Computed values

- monoclinic In₃AlO₆ (Cm): DFT (PBEsol) enthalpy of formation -1.86 eV atom⁻¹
- CuAu-ordered InGaSb2 (P-4m2), +1.2% uniaxial strain along [100]: MACE-MPA-0 (machine-learned potential) strain-induced change in total energy 0.808 meV per atom, uniaxial stress σ (positive in tension) 0.659 GPa